Computed values

## ZrTiS2Se2, sheet
BLYP results
remark: doubtful: it includes the strain energy of another functional's geometry
energy of mixing from TiSSe and ZrSSe as such sheets: 19.75 meV/atom

## Ti$_3$ZrS$_4$Se$_4$, 2D sheet
BLYP results
remark: doubtful: it includes the strain energy of another functional's geometry
energy of mixing from TiSSe and ZrSSe as such sheets: 14.49 meV/atom